AlBN2, sheet / PBE / average in-plane Young's modulus of the sheet 148.7 N/m
Si, sheet / PBE+D3(BJ) / average in-plane Young's modulus of the sheet 72.51 N/m
HfS2, sheet / PBEsol / average in-plane Young's modulus of the sheet 80.63 N/m
MoTe2, sheet / RPBE / average in-plane Young's modulus of the sheet 72.26 N/m